| formula | system | theory | remark | result |
|---|---|---|---|---|
| surface reaction SiCl4* → SiCl3* + Cl* on the (110) face of CsCl-type RuSi with mixed Ru–Si termination and 6.2 preadsorbed CO per nm² | slab area 0.97 × 10⁻¹⁴ cm² per cell | optB88-vdW//rev-vdW-DF2 | the same calculation in rev-vdW-DF2 missed its lab check on clean surfaces' barriers; DFT didn't follow the whole path | activation barrier from the adsorbed reactant 1.21 eV; energy of the transition state relative to the gas-phase reactant 0.59 eV |
| reaction Ni(CH2CHCH2)(Cp)* → Ni(cyclo[CCHCHCHCH])(CH2CHCH2)* + H* on Al/Ni-terminated NiAl(110) precovered with 10.7 H per nm² | slab area 0.94 × 10⁻¹⁴ cm² per cell | RPBE//rev-vdW-DF2 | the reactant is unbound in this method, so this means little | activation barrier from the adsorbed reactant 1.52 eV |
| reaction SiCH3* → CH3* + Si* on Si/Ti-terminated C54-TiSi2(131) (axes a < b < c) | - | RPBE//rev-vdW-DF2 | - | activation barrier from the adsorbed reactant 0.71 eV |
| cleavage of CH3CH2CH* into CH3CH2C* and H* on Al/Cu-terminated η2-CuAl(001) (setting with b shortest and a longest) | - | optB88-vdW//rev-vdW-DF2 | the same calculation in rev-vdW-DF2 missed its lab check | activation barrier from the adsorbed reactant 1.73 eV |